First-principles data

- hydroxylated (101) face of α-cristobalite SiO2 with 4.9 OH nm⁻² present as single silanols, band of the bend of OH bonded to Si (mixed with the Si-O stretch of OH bonded to Si; the lower in wavenumber of 2 such; one mode per cell) at the reacting site before the step O-HfCl3* + NH3 → O-HfCl2(NH2)* + HCl (earlier: HfCl4 binds at O-H and loses Cl as HCl), simulation cell of 1.6 nm²: r²SCAN+rVV10 contribution of the assigned motion to the band 70 %